formula	space group	case	method	net spin moment [Bohr magnetons per atom]
CoPt2TiGe2	P-6m2	-	DFT-r2SCAN	0.37
ScCo2	Fd-3m	-	PBEsol+SOC	0.39
RuTl4O4	C2/m	-	DFT-PBEsol	0.22
FeBr3	R-3	at 2 GPa	r²SCAN+rVV10+SOC	0.00
AgGdO2	P63/mmc	-	PBEsol+SOC	1.74
VNb2CN2	P-3m1	on the lattice of TaNb2CN2	DFT-r2SCAN	0.35
PtVSe3Te	Cm	(100) plane strained biaxially by +1%	rev-vdW-DF2	0.15
Co6FeHf2	C2/m	(010) plane strained biaxially by +2%	DFT-PBEsol	0.87